compound; space group; case; method; remark; result
Cd3ZnS2Se2; P3m1; Ag atom occupying a Zn lattice site (Ag_Zn), 1-in-4 replacement; PBE+D4; -; "computed widest band gap in the vicinity of the Fermi level 0.745 eV; computed HOMO-LUMO energy gap ΔEHL 0.000 eV"
cubic SrF2; Fm-3m; Ag substituting for Sr, 1 in 8; r²SCAN; -; "unit-cell edge length a 5.758 angstrom; ⟨d⟩ from the doped site to its 8 NNs 2.425 angstrom; volume change per atom -2.048 %"
silver(II,III) oxide; P2_1/c; -; GGA-PBE; doubtful; ΔHf -0.02 eV atom⁻¹
W2MoS6; -; neutral Mo antisite on the S site (Mo_S) (next to 2 Mo and 1 W) in a sheet, 27-atom host supercell; r²SCAN; doubtful; VBM depth below vacuum 5.63 eV